a free-standing (201) film of 8 cation layers cut from antipolar orthorhombic (Pbca) HfO2, indexed on a 10.0 × 5.2 × 5.0 Å cell, with 6 H2O taken up on each face per 74 Å² cell by one-shot HSE06 on r2SCAN+rVV10 orbitals and geometries (remark: not checked against measurements) → formation energy relative to monoclinic P21/c bulk and gas-phase H2O at 0 K 43.4 meV per cation, total energy of the corresponding bulk phase relative to the bulk m-phase (P21/c) 56.9 meV per cation